Ba2Co5P4 (space group C2/m) was studied in r2SCAN, where its elastic constant (C44) equals 62.3 GPa, its elastic constant (C55) equals 38.9 GPa, its elastic constant (C66) equals 58.2 GPa, its elastic constant (C15) equals -11.4 GPa, its elastic constant (C25) equals -25.4 GPa and its elastic constant (C35) equals 7.7 GPa.